Simulation summary

wurtzite GaN with Zn on 2.08% of the cation sites and O on 2.08% of the anion sites, stress-free, one quasi-random Ga47ZnN47O cell; r²SCAN+rVV10 (remark: not checked against measurements); longitudinal acoustic velocity along c (open circuit): 8.13 km s⁻¹
wurtzite Al0.75Sc0.25N with 16.7% In on the cation sublattice, stress-free, one quasi-random Al28Sc12In8N48 cell; r²SCAN+rVV10; longitudinal acoustic velocity along c (open circuit): 8.22 km s⁻¹
Mg and Ti co-doped wurtzite AlN (8.33% and 8.33% of cation sites, respectively), (0001) film at +2% biaxial strain, one quasi-random Al40Mg4Ti4N48 cell; r²SCAN+rVV10 (remark: not checked against measurements); longitudinal acoustic velocity along c (open circuit): 9.73 km s⁻¹
Ca and Ta co-doped wurtzite GaN (8.33% and 4.17% of cation sites, respectively), stress-free, one quasi-random Ga42Ca4Ta2N48 cell; DFT (r2SCAN) (remark: not checked against measurements); longitudinal acoustic velocity along c (open circuit): 7.31 km s⁻¹
Li and Ga co-doped wurtzite ZnO (4.17% and 4.17% of cation sites, respectively), stress-free, one quasi-random Zn44Li2Ga2O48 cell; DFT (LDA) (remark: not checked against measurements); longitudinal acoustic velocity along c (open circuit): 6.50 km s⁻¹
wurtzite ZnO with 16.7% Mg on the cation sublattice, (0001) film at -1% biaxial strain, one quasi-random Zn40Mg8O48 cell; DFT-PBEsol (remark: not checked against measurements); longitudinal acoustic velocity along c (open circuit): 6.73 km s⁻¹
wurtzite AlN with 25% La on the cation sublattice, stress-free, one quasi-random Al36La12N48 cell; DFT (r2SCAN); longitudinal acoustic velocity along c (open circuit): 7.87 km s⁻¹
wurtzite AlN with Dy on 33.3% of the cation sites, stress-free, one quasi-random Al32Dy16N48 cell; hybrid DFT (HSE06); longitudinal acoustic velocity along c (open circuit): 6.82 km s⁻¹
wurtzite GaN with 25% B on the cation sublattice, stress-free, one quasi-random Ga36B12N48 cell; r²SCAN+rVV10 (remark: not checked against measurements); longitudinal acoustic velocity along c (open circuit): 8.46 km s⁻¹
AlN (wurtzite), Zr content 6.25% of cation sites, compensating cation vacancies 2.08% of cation sites, (0001) film at -1% biaxial strain, one quasi-random Al44Zr3N48 cell; DFT-PBEsol (remark: not checked against measurements); longitudinal acoustic velocity along c (open circuit): 10.04 km s⁻¹
wurtzite AlN with 8.33% Gd on the cation sublattice, (0001) film at +3% biaxial strain, one quasi-random Al44Gd4N48 cell; DFT (r2SCAN) (remark: not checked against measurements); longitudinal acoustic velocity along c (open circuit): 9.13 km s⁻¹
P-doped wurtzite Al0.75Sc0.25N (8.33% anion substitution), stress-free, one quasi-random Al36Sc12P4N44 cell; DFT (LDA); longitudinal acoustic velocity along c (open circuit): 9.05 km s⁻¹
wurtzite AlN with 25% Nd on the cation sublattice, stress-free, one quasi-random Al36Nd12N48 cell; hybrid DFT (HSE06); longitudinal acoustic velocity along c (open circuit): 7.83 km s⁻¹
Mg and Hf co-doped wurtzite GaN (16.7% and 16.7% of cation sites, respectively), (0001) film at -2% biaxial strain, one quasi-random Ga32Mg8Hf8N48 cell; DFT (LDA) (remark: not checked against measurements); longitudinal acoustic velocity along c (open circuit): 6.82 km s⁻¹
wurtzite AlN with 45.8% Sc on the cation sublattice, stress-free, one quasi-random Al26Sc22N48 cell; DFT-PBEsol; longitudinal acoustic velocity along c (open circuit): 7.70 km s⁻¹
wurtzite Al0.67Sc0.33N with 8.33% B on the cation sublattice, (0001) film at 0% biaxial strain, one quasi-random Al28Sc16B4N48 cell; DFT-PBEsol (remark: not checked against measurements); longitudinal acoustic velocity along c (open circuit): 7.78 km s⁻¹
Mg and Zr co-doped wurtzite AlN (16.7% and 16.7% of cation sites, respectively), (0001) film at -3% biaxial strain, one quasi-random Al32Mg8Zr8N48 cell; r²SCAN+rVV10 (remark: not checked against measurements); longitudinal acoustic velocity along c (open circuit): 9.33 km s⁻¹
B and Gd co-doped wurtzite AlN (12.5% and 12.5% of cation sites, respectively), stress-free, one quasi-random Al36B6Gd6N48 cell; r²SCAN+rVV10; longitudinal acoustic velocity along c (open circuit): 8.62 km s⁻¹
Zn/O co-substituted wurtzite Al0.67Sc0.33N (8.33% of cation sites Zn, 8.33% of anion sites O), stress-free, one quasi-random Al28Sc16Zn4N44O4 cell; DFT-PBEsol; longitudinal acoustic velocity along c (open circuit): 7.93 km s⁻¹
wurtzite AlN doped with 8.33% La on the cation sites, with the dopants aligned in continuous columns along the c axis, stress-free, Al44La4N48 cell; hybrid DFT (HSE06); longitudinal acoustic velocity along c (open circuit): 10.30 km s⁻¹
Ca and Ge co-doped wurtzite AlN (16.7% and 16.7% of cation sites, respectively), stress-free, one quasi-random Al32Ca8Ge8N48 cell; DFT (r2SCAN); longitudinal acoustic velocity along c (open circuit): 9.13 km s⁻¹
wurtzite AlN with 16.7% La on the cation sublattice, (0001) film at -2% biaxial strain, one quasi-random Al40La8N48 cell; DFT-PBEsol (remark: not checked against measurements); longitudinal acoustic velocity along c (open circuit): 8.68 km s⁻¹
wurtzite ZnO with 25% Ca on the cation sublattice, (0001) film at -1% biaxial strain, one quasi-random Zn36Ca12O48 cell; DFT-PBEsol (remark: not checked against measurements); longitudinal acoustic velocity along c (open circuit): 5.97 km s⁻¹
wurtzite GaN with 16.7% Sc on the cation sublattice, (0001) film at -1% biaxial strain, one quasi-random Ga40Sc8N48 cell; DFT (r2SCAN) (remark: not checked against measurements); longitudinal acoustic velocity along c (open circuit): 7.75 km s⁻¹
wurtzite Al0.67Sc0.33N with 16.7% Y on the cation sublattice, (0001) film at +3% biaxial strain, one quasi-random Al24Sc16Y8N48 cell; DFT (LDA) (remark: not checked against measurements); longitudinal acoustic velocity along c (open circuit): 7.04 km s⁻¹
wurtzite GaN with Li on 4.17% of the cation sites and Hf on 8.33% of the cation sites, stress-free, one quasi-random Ga42Hf4Li2N48 cell; DFT (r2SCAN) (remark: not checked against measurements); longitudinal acoustic velocity along c (open circuit): 7.30 km s⁻¹
Zn and Si co-doped wurtzite AlN (8.33% and 8.33% of cation sites, respectively), (0001) film at 0% biaxial strain, one quasi-random Al40Zn4Si4N48 cell; r²SCAN+rVV10 (remark: not checked against measurements); longitudinal acoustic velocity along c (open circuit): 10.68 km s⁻¹
wurtzite GaN with 16.7% Lu on the cation sublattice, stress-free, one quasi-random Ga40Lu8N48 cell; DFT-PBEsol (remark: not checked against measurements); longitudinal acoustic velocity along c (open circuit): 6.50 km s⁻¹
wurtzite Al0.75Sc0.25N with 16.7% Y on the cation sublattice, (0001) film at -3% biaxial strain, one quasi-random Al28Sc12Y8N48 cell; DFT (r2SCAN) (remark: not checked against measurements); longitudinal acoustic velocity along c (open circuit): 8.41 km s⁻¹
Ca and Zr co-doped wurtzite GaN (25% and 25% of cation sites, respectively), stress-free, one quasi-random Ga24Ca12Zr12N48 cell; DFT (r2SCAN) (remark: not checked against measurements); longitudinal acoustic velocity along c (open circuit): 6.09 km s⁻¹
wurtzite AlN with 8.33% In on the cation sublattice, (0001) film at -2% biaxial strain, one quasi-random Al44In4N48 cell; DFT-PBEsol (remark: not checked against measurements); longitudinal acoustic velocity along c (open circuit): 10.42 km s⁻¹
wurtzite Al0.75Sc0.25N doped with O (6.25% of anion sites), charge-compensated by cation vacancies (2.08% of cation sites), (0001) film at -3% biaxial strain, one quasi-random Al35Sc12N45O3 cell; DFT-PBEsol (remark: not checked against measurements); longitudinal acoustic velocity along c (open circuit): 9.67 km s⁻¹